First-principles data

formula & symmetry & case & theory & remark & result \\
\hline
ordered ZnSe$_{0.5}$Te$_{0.5}$ & P3m1 & Zn-site Ag (AgZn) (next to 3 Se and 1 Te), on 1 of 18 sublattice sites & DFT (PBEsol) & - & lattice constant a 4.123 Å; unit-cell parameter c 6.854 Å; avg. dopant–NN distance (4 neighbors) 2.627 Å; per-atom volume change ΔV/V$_{0}$ 0.327 % \\
Zn$_{3}$Ge & I4/mmm & - & DFT (PBE) & - & volume 16.2 Å³ per atom \\
PtNiSi$_{2}$ & Pmn2$_{1}$ & - & DFT-LDA & doubtful: it includes the strain energy of another functional's geometry & heat of formation -0.63 eV atom⁻¹ \\
Ta2WS6 & Cm & - & PBE+D3(BJ) & - & DOS within ~0.2 eV of E$_{F}$ 0.533 states/eV per atom \\